According to PBE, Mn₄Se₃S (R3m) has a density of 4.17 g/cm³, an energy above competing phases of -29 meV/atom and a cohesive energy of 3.83 eV/atom. According to r2SCAN+rVV10, Mg₂MnAl₂N₅ (C2) has a formation energy of -1.0 eV per atom. At the r2SCAN+rVV10 level, CuMnOF₂ (C2) shows a formation energy of -2.0 eV per atom. According to PBEsol, YPt₄Cd (F-43m) (compare: elements) has a volume in PBEsol of 17.67 Å³ per atom and a formation energy in PBEsol of -0.801 eV per atom. At the PBEsol+DMFT at 600 K with a fixed double counting level, Co3GaSn2 (P6/mmm) (double counting: fixed, kelvin: 600) shows a magnetic ions' share of the states at the poorer edge of the gap by DMFT, taken as 0 if there is no gap or a wide band sets it of 0.0 %. At the r2SCAN+U level, CuNiO₂ (I4₁/amd) shows a density of 6.93 g/cm³, an energy above competing phases of 112 meV/atom and a states at Fermi level of 0.22 per eV per atom. According to r2SCAN+U, Mn2GeRuO6 (R-3) has a density of 5.89 g/cm³, an energy above competing phases of 37 meV/atom and a states at Fermi level of 0.09 per eV per atom. At the PBE level, V5Fe2B12 (Immm) shows a density of 5.52 g/cm³, an energy above competing phases of 1 meV/atom, a cohesive energy of 6.56 eV/atom and a states at Fermi level of 0.49 per eV per atom. At the r2SCAN level, NaFe₂O₃ (P-3m1) shows a formation energy of -1.6 eV per atom. At the r2SCAN level, K3AuO (Cmcm) shows a density of 3.89 g/cm³ and a cohesive energy of 2.56 eV/atom. At the r2SCANh level, rock salt BaTe shows a computed least direct gap of 2.87 eV and a density of 5.00 g/cm³. Experiment gives BaTe (Fm-3m) a density of 5.13 g/cm³ (298 K). At the HSE06 level, Li₂BaPbF₆ (Fm-3m) shows a volume of 12 Å³ per atom. At the r2SCAN level, Cu₄CrSe₄ (I-42m) shows a density of 5.91 g/cm³, an energy above competing phases of 89 meV/atom, a cohesive energy of 3.53 eV/atom and a states at Fermi level of 0.32 per eV per atom. At the r2SCAN+D4 level, B₂H₆ (C2/m) shows a density of 0.63 g/cm³. Experiment gives B2H6 (phase not stated) a density of 0.577 g/cm³ (90 K, solid). According to r2SCAN+U, MgCrO₂ (I4/mcm) has a largest atomic moment of 2.81 μB, a magnetisation of 0.00 T and a lead of parallel spins over the best other order of -360 meV per magnetic atom. At the r2SCAN level, Ba₃CeAcO₆ (P3m1) (remark: the magnetic order is undecided) shows a magnetic moment of 0.1 μB per atom. At the r2SCAN level, Sc₂Co₂Pb (P4/mbm) (nonmagnetic calculation) shows a bulk modulus of 104 GPa. According to r2SCAN, NaRuSb (P4/nmm) has a shear modulus of 27 GPa and a Young's modulus of 68 GPa. At the r2SCAN+rVV10 level, Ga₃Te₃I₂Br (P31m) shows a volume of 34 Å³ per atom. At the r2SCANh level, AgAuO₂ (P2₁/c) shows a computed band gap of 1.6 eV. At the PBE level, BaYMn₂O₆ (Pmma) shows a computed band gap of 0.0 eV. At the r2SCAN level, LiCaYF₆ (I4₁/a) shows a magnetic moment of 0.0 μB per atom. At the r2SCAN level, La2Y4NiAl2 (Immm) shows a density of 4.88 g/cm³, a cohesive energy of 4.29 eV/atom and a states at Fermi level of 0.764 per eV per atom. At the r2SCAN+rVV10 level, Tl₃SbTeSe₂ (P3₁) shows a volume of 32 Å³ per atom. At the r2SCAN+rVV10 level, beta-TiCl₃ shows a largest atomic moment of 0.55 μB, a magnetisation of 0.00 T and a lead of parallel spins over the best other order of -32 meV per magnetic atom. At the r2SCAN+rVV10 level, Ni₂Mn₂O₅(OH)₃ (P1) shows a largest atomic moment of 2.47 μB, a magnetisation of 0.30 T, a size of the spin polarisation at Fermi level of 100 % and a lead of parallel spins over the best other order of -16 meV per magnetic atom. At the r2SCAN level, Cs4CrAgAs2 (Imm2) shows a volume of 37 Å³ per atom. According to r2SCAN, CaCoSi3 (Cmmm) has a volume of 17 Å³ per atom. At the r2SCAN level, La2MgNi3 (P63/mmc) shows a formation energy of -0.1 eV per atom. At the r2SCAN+rVV10 level, Ag₂ZnSnTe₄ (I-4) shows a density of 5.98 g/cm³, an energy above competing phases of 18 meV/atom and a cohesive energy of 2.92 eV/atom. According to r2SCAN, MgBe₂Se₃ (Cmc2₁) has a density of 3.89 g/cm³, an energy above competing phases of 34 meV/atom and a cohesive energy of 3.90 eV/atom. According to r2SCAN, Y₆Co₂In (Immm) has a formation energy of -0.2 eV per atom.